Calculated properties

Compound  Space group  Functional  Result
BiS2  C2/m  r²SCAN+rVV10  ionisation energy of a hydrogen-like donor 4.7 meV; orbit radius of a donor electron in the hydrogenic model 37.7 Å; static dielectric constant for point-charge screening 42.3
NiV₁₅Si₈O₅₆  R3  r²SCAN  modulus of rigidity 49 GPa; elastic modulus (E) 118 GPa